Computed values

Ga$_5$Ru$_6$Mn (Cmmm, orthorhombic) by DFT (r2SCAN) => mean Mn Bader volume 9.8 Å^3, mean Ru Bader volume 16.1 Å^3, mean Ga Bader volume 10.8 Å^3
CoY$_2$La$_2$ (C2/m, monoclinic) by DFT (r2SCAN) => mean La Bader volume 32.7 Å^3, mean Y Bader volume 29.8 Å^3, mean Co Bader volume 29.7 Å^3
AlPdNi (P4/nmm, tetragonal) by DFT (r2SCAN) => mean Ni Bader volume 14.0 Å^3, mean Pd Bader volume 19.9 Å^3, mean Al Bader volume 5.7 Å^3
Al$_2$Cu$_{15}$La$_2$ (R$\bar{3}$m, rhombohedral) by DFT (r2SCAN) => mean La Bader volume 20.6 Å^3, mean Cu Bader volume 14.0 Å^3, mean Al Bader volume 10.8 Å^3
Ag2S (Cmcm) by DFT (r2SCAN) => mean Ag Bader volume 20.0 Å^3, mean S Bader volume 21.1 Å^3
Co$_4$MoTa (F$\bar{4}$3m, cubic) by DFT (r2SCAN) => mean Ta Bader volume 14.0 Å^3, mean Mo Bader volume 15.4 Å^3, mean Co Bader volume 11.6 Å^3
Sn$_2$Pt$_9$Zr (P4/mmm, tetragonal) by DFT (r2SCAN) => mean Zr Bader volume 11.3 Å^3, mean Pt Bader volume 17.4 Å^3, mean Sn Bader volume 13.7 Å^3
GaIr$_3$Ca$_2$ (R$\bar{3}$m, rhombohedral) by DFT (r2SCAN) => mean Ca Bader volume 12.3 Å^3, mean Ir Bader volume 22.7 Å^3, mean Ga Bader volume 14.0 Å^3
Ir$_2$Y$_7$Se$_2$ (Imm2, orthorhombic) by DFT (r2SCAN) => mean Y Bader volume 18.9 Å^3, mean Ir Bader volume 39.5 Å^3, mean Se Bader volume 32.5 Å^3
InRhLa (P2$_1$/m, monoclinic) by DFT (r2SCAN) => mean La Bader volume 22.5 Å^3, mean Rh Bader volume 24.9 Å^3, mean In Bader volume 22.3 Å^3
InZrAg$_2$ (Fm$\bar{3}$m, cubic) by DFT (r2SCAN) => mean Ag Bader volume 20.9 Å^3, mean Zr Bader volume 15.4 Å^3, mean In Bader volume 20.0 Å^3
Cd$_4$KSbP$_2$ (R$\bar{3}$m, rhombohedral) by r²SCAN+rVV10 => mean K Bader volume 20.9 Å^3, mean Cd Bader volume 23.0 Å^3, mean Sb Bader volume 33.5 Å^3, mean P Bader volume 31.1 Å^3
CaAu2Si2 (I4/mmm) by DFT (r2SCAN) => mean Ca Bader volume 13.6 Å^3, mean Au Bader volume 23.4 Å^3, mean Si Bader volume 16.9 Å^3
Ba2PtBi3 (Fmmm) by r²SCAN+rVV10 => mean Ba Bader volume 29.7 Å^3, mean Pt Bader volume 33.2 Å^3, mean Bi Bader volume 39.9 Å^3
α-Rb$_2$Te by r²SCAN+rVV10 => mean Rb Bader volume 33.2 Å^3, mean Te Bader volume 68.5 Å^3
C$_{12}$H$_{32}$Er$_2$O$_{22}$ (P$\bar{1}$, triclinic) by r²SCAN+rVV10 => mean Er Bader volume 11.9 Å^3, mean H Bader volume 3.4 Å^3, mean C Bader volume 6.7 Å^3, mean O Bader volume 16.2 Å^3
Sn$_4$PtCa (P2$_1$/m, monoclinic) by DFT (r2SCAN) => mean Ca Bader volume 15.4 Å^3, mean Pt Bader volume 25.5 Å^3, mean Sn Bader volume 27.1 Å^3
AlAg$_2$Ca$_3$ (P4/mmm, tetragonal) by DFT (r2SCAN) => mean Ca Bader volume 15.1 Å^3, mean Ag Bader volume 34.4 Å^3, mean Al Bader volume 37.4 Å^3
Sn$_3$In$_4$MgBa$_2$ (P$\bar{4}$m2, tetragonal) by DFT (r2SCAN) => mean Ba Bader volume 31.2 Å^3, mean Mg Bader volume 11.4 Å^3, mean In Bader volume 33.5 Å^3, mean Sn Bader volume 34.6 Å^3
Hf$_5$Si$_3$ (P6$_3$/mcm, hexagonal) by DFT (r2SCAN) => mean Hf Bader volume 15.9 Å^3, mean Si Bader volume 22.5 Å^3
CuTe2 (Pnnm) by r²SCAN+rVV10 => mean Cu Bader volume 13.6 Å^3, mean Te Bader volume 30.0 Å^3
CrInO$_4$Cl (C2/m, monoclinic) by DFT (r2SCAN) => mean In Bader volume 12.3 Å^3, mean Cr Bader volume 7.3 Å^3, mean Cl Bader volume 29.8 Å^3, mean O Bader volume 17.2 Å^3
GaK$_4$CsO$_4$ (Pbca, orthorhombic) by DFT (r2SCAN) => mean Cs Bader volume 33.4 Å^3, mean K Bader volume 20.3 Å^3, mean Ga Bader volume 9.2 Å^3, mean O Bader volume 18.9 Å^3
PaBaRbS$_4$ (I4mm, tetragonal) by r²SCAN+rVV10 => mean Rb Bader volume 28.6 Å^3, mean Ba Bader volume 30.3 Å^3, mean Pa Bader volume 18.1 Å^3, mean S Bader volume 35.1 Å^3
RuMnNbSi (F$\bar{4}$3m, cubic) by DFT (r2SCAN) => mean Nb Bader volume 12.1 Å^3, mean Mn Bader volume 11.5 Å^3, mean Ru Bader volume 16.5 Å^3, mean Si Bader volume 13.1 Å^3
Pd$_4$NiFe (C2/m, monoclinic) by DFT (r2SCAN) => mean Fe Bader volume 10.9 Å^3, mean Ni Bader volume 11.6 Å^3, mean Pd Bader volume 15.3 Å^3
In$_2$TiMg (P4/mmm, tetragonal) by DFT (r2SCAN) => mean Mg Bader volume 6.5 Å^3, mean Ti Bader volume 15.5 Å^3, mean In Bader volume 29.6 Å^3
Fe$_3$MnZr$_2$ (R$\bar{3}$m, rhombohedral) by DFT (r2SCAN) => mean Zr Bader volume 14.8 Å^3, mean Mn Bader volume 14.8 Å^3, mean Fe Bader volume 15.4 Å^3
C$_{12}$H$_9$MnO$_3$S (P2$_1$/m, monoclinic) by r²SCAN+rVV10 => mean Mn Bader volume 9.2 Å^3, mean H Bader volume 6.5 Å^3, mean C Bader volume 10.2 Å^3, mean O Bader volume 19.4 Å^3, mean S Bader volume 24.8 Å^3
HfTl$_2$Se$_3$ (P2$_1$/m, monoclinic) by r²SCAN+rVV10 => mean Tl Bader volume 30.1 Å^3, mean Hf Bader volume 13.6 Å^3, mean Se Bader volume 30.9 Å^3
Ag$_4$CuY$_5$ (P4/mmm, tetragonal) by DFT (r2SCAN) => mean Y Bader volume 17.1 Å^3, mean Cu Bader volume 26.3 Å^3, mean Ag Bader volume 30.1 Å^3
CrMgSi$_2$O$_6$ (P2$_1$/c, monoclinic) by r²SCAN+U => mean Mg Bader volume 5.0 Å^3, mean Cr Bader volume 10.1 Å^3, mean Si Bader volume 2.8 Å^3, mean O Bader volume 14.9 Å^3